r2SCAN meta-GGA run on Ba2GaSi3 (R32) finished: ρ = 4.52 g/cc, E_hull (compound itself excluded from the hull) = 56 meV atom⁻¹, cohesive energy = 3.94 eV/atom, density of states at the Fermi energy = 0.37 per eV per atom
r2SCAN meta-GGA run on GdBi2O4Cl (P4/mmm) finished: shear modulus of elasticity = 38 GPa, modulus of elasticity = 98 GPa
r2SCAN+rVV10 run on stannite Cu2CdGeTe4 finished: ρ = 6.06 g/cc, E_hull (compound itself excluded from the hull) = 11 meV atom⁻¹, cohesive energy = 3.16 eV/atom; vs experimental value: density = 6.05 g/cm³ (tetragonal)
r2SCAN meta-GGA run on manganese ditelluride (P-3m1) finished: max. atomic moment = 3.69 μ_B, μ_0M_s = 0.44 T, absolute value of the spin polarization at E_F = 69 %, FM stabilisation energy against the most favourable competing order = 56 meV per magnetic atom; vs experimental value: MnTe2 (pyrite, Pa-3): ordered moment = 5 μB (for Mn)